chalcopyrite lithium indium sulfide; DFT-HSE06; calculated smallest direct gap 3.310 eV [observed: LiInS2 (Pna21): band gap = 3.57 eV (298 K)]
PbGe6Si (space group P3m1); DFT-PBEsol (remark: without LO-TO splitting); highest zone-center phonon frequency 355 cm⁻¹
Sc2AlF9 (space group P-3m1), -1.6% biaxial strain in the (0001) plane; DFT (LDA); volume 14.0 Å³ per atom
ordered RbKSe0.5S0.5 (space group Pmn21), (010) in-plane biaxial strain of -1%; TASK; calculated smallest direct gap 4.937 eV